{"compound": "Ca2LaInS4 (calcium lanthanum indium sulfide)", "space_group": "P2/m", "system": "-1.2% biaxial strain in the (001) plane", "method": "HSE", "calculated minimum direct energy gap [eV]": 1.073}
{"compound": "ordered MgS0.25Se0.75", "space_group": "Amm2", "system": "+3.6% biaxial strain in the (001) plane", "method": "DD-r²SCANH", "calculated minimum direct energy gap [eV]": 4.279}
{"compound": "C15H26O3S", "space_group": "P1", "system": "at 1.5 GPa", "method": "MGGAC", "calculated minimum direct energy gap [eV]": 5.082}
{"compound": "Mg2Zn6S5Se3", "space_group": "P3m1", "method": "rMS-RPBEl", "calculated minimum direct energy gap [eV]": 1.962}
{"compound": "CdSb2O6", "space_group": "P-31m", "method": "PBE0@PBE", "calculated minimum direct energy gap [eV]": 4.340}
{"compound": "rhombohedral BiFeO3", "space_group": "R3c", "system": "+1% biaxial strain in the (11-20) plane", "method": "HSE", "calculated minimum direct energy gap [eV]": 3.615, "highest spin moment of any atom [μ_B]": 4.065, "ΔE vs. the undeformed cell [meV/atom]": 1.250, "avg. in-plane stress (+ = tension) [GPa]": 1.562, "measured": "unstrained BiFeO3 (R3c): ordered moment = 3.8 μB (for Fe, approximate)"}
{"compound": "ordered Ba0.25Ca0.75Te", "space_group": "Cmmm", "method": "DD-RSH-CAM", "calculated minimum direct energy gap [eV]": 2.542}
{"compound": "Sc2Zr2O7 (scandium zirconium oxide)", "space_group": "Fd-3m", "method": "r²SCAN0", "calculated minimum direct energy gap [eV]": 4.468}
{"compound": "Sr4Li3AgTe4F4", "space_group": "I-42m", "system": "-3% uniaxial strain along [110]", "method": "CAM-B3LYP", "calculated minimum direct energy gap [eV]": 6.016}
{"compound": "Mg2SnZnSe4 (magnesium tin zinc selenide)", "space_group": "C2/m", "method": "evGW0@r²SCAN", "calculated minimum direct energy gap [eV]": 2.062}
{"compound": "Mg2PN3", "space_group": "Cmc21", "system": "+0.75% uniaxial strain along [001]", "method": "RS-DDH", "calculated minimum direct energy gap [eV]": 6.488, "median optical transition energy [eV]": 11.47}
{"compound": "N-Nb2O5", "space_group": "C2/m", "method": "GGA-PBEsol", "calculated minimum direct energy gap [eV]": 2.046, "measured": "Nb2O5 (orthorhombic, Pbam): band gap = 3.5 eV"}
{"compound": "La4Ta2O11 (lanthanum tantalum oxide)", "space_group": "P-1", "method": "HSE12s", "calculated minimum direct energy gap [eV]": 4.989}
{"compound": "C10H4Br4N2", "space_group": "Cc", "system": "at 6 GPa", "method": "r²SCAN-L", "calculated minimum direct energy gap [eV]": 2.989}
{"compound": "C3H6N8", "space_group": "P-1", "system": "at 3 GPa", "method": "HSE06+D3(BJ)", "calculated minimum direct energy gap [eV]": 5.263}
{"compound": "Rb2MgIBr3", "space_group": "Immm", "system": "at 1.5 GPa", "method": "GGA-PBEsol", "calculated minimum direct energy gap [eV]": 3.860}